Calculated properties

crystal  case  functional  remark  proportion of the ionic dielectric response along a arising from the soft phonon  relative contribution of the soft mode to the lattice dielectric constant along b
Ruddlesden-Popper-type Ba3Ti2O7  (001) epilayer, biaxial strain -2%, SG I4/mmm, ideal R-P axes, a ≤ b  PBEsol  the same calculation in r2SCAN+rVV10 missed its lab check; r2SCAN+rVV10 missed a lab check of how strain shifts anatase's soft mode  0.24  0.24
anatase-type TiO2 containing 2 oxygen vacancies and 4 Ti-site Al for every 12 formula units  one SQS supercell relaxed to zero stress, P1 symmetry, parent anatase axes, a ≤ b  r2SCAN+rVV10  this method missed its lab check  0.11  0.16